Simulation summary

Compound, Space group, Theory, Result
C18H14N2O, C2/c, r2SCAN + SOC, SOC-induced valence-band spin splitting 0.00 meV; VB spin-splitting coefficient α 0.00 eV Å; CB spin splitting 0.00 meV; conduction-band spin-splitting coefficient α 0.00 eV Å
LiScIrSb, F-43m, r2SCAN + SOC, SOC-induced valence-band spin splitting 29 meV; CB spin splitting 0.00 meV
H7N2O4P, No. 19, r2SCAN + SOC, SOC-induced valence-band spin splitting 2 meV; CB spin splitting 0.00 meV
C10H16ClNO4, No. 11, r2SCAN + SOC, SOC-induced valence-band spin splitting 0.00 meV; VB spin-splitting coefficient α 0.00 eV Å; CB spin splitting 0.00 meV; conduction-band spin-splitting coefficient α 0.00 eV Å
AuNaO, No. 139, r2SCAN + SOC, SOC-induced valence-band spin splitting 0.00 meV; VB spin-splitting coefficient α 0.00 eV Å; CB spin splitting 0.00 meV; conduction-band spin-splitting coefficient α 0.00 eV Å
NbOCl3, P-421m, r2SCAN + SOC, SOC-induced valence-band spin splitting 3 meV; CB spin splitting 16 meV
C2H2BNF4, No. 4, r2SCAN + SOC, SOC-induced valence-band spin splitting 0.00 meV; CB spin splitting 1 meV
BaCuLuSeTe2, No. 63, r2SCAN + SOC, SOC-induced valence-band spin splitting 0.00 meV; VB spin-splitting coefficient α 0.00 eV Å; CB spin splitting 0.00 meV; conduction-band spin-splitting coefficient α 0.00 eV Å
Y2(CO3)2(C2O4)·2H2O, No. 63, r2SCAN + SOC, SOC-induced valence-band spin splitting 0.00 meV; VB spin-splitting coefficient α 0.00 eV Å; CB spin splitting 0.00 meV; conduction-band spin-splitting coefficient α 0.00 eV Å
Ag2F2O6Se2Zr, No. 64, r2SCAN + SOC, SOC-induced valence-band spin splitting 0.00 meV; VB spin-splitting coefficient α 0.00 eV Å; CB spin splitting 0.00 meV; conduction-band spin-splitting coefficient α 0.00 eV Å
RbCdBrCl2, P4/mmm, r2SCAN + SOC, SOC-induced valence-band spin splitting 0.00 meV; VB spin-splitting coefficient α 0.00 eV Å; CB spin splitting 0.00 meV; conduction-band spin-splitting coefficient α 0.00 eV Å
AuRb2Sb, No. 63, r2SCAN + SOC, SOC-induced valence-band spin splitting 0.00 meV; VB spin-splitting coefficient α 0.00 eV Å; CB spin splitting 0.00 meV; conduction-band spin-splitting coefficient α 0.00 eV Å
H6Li4Os, No. 167, r2SCAN + SOC, SOC-induced valence-band spin splitting 0.00 meV; VB spin-splitting coefficient α 0.00 eV Å; CB spin splitting 0.00 meV; conduction-band spin-splitting coefficient α 0.00 eV Å
F6K5Rb, No. 12, r2SCAN + SOC, SOC-induced valence-band spin splitting 0.00 meV; VB spin-splitting coefficient α 0.00 eV Å; CB spin splitting 0.00 meV; conduction-band spin-splitting coefficient α 0.00 eV Å
C12H13NO4, P-1, r2SCAN + SOC, SOC-induced valence-band spin splitting 0.00 meV; VB spin-splitting coefficient α 0.00 eV Å; CB spin splitting 0.00 meV; conduction-band spin-splitting coefficient α 0.00 eV Å
Cl6Cs2IrK, No. 225, r2SCAN + SOC, SOC-induced valence-band spin splitting 0.00 meV; VB spin-splitting coefficient α 0.00 eV Å; CB spin splitting 0.00 meV; conduction-band spin-splitting coefficient α 0.00 eV Å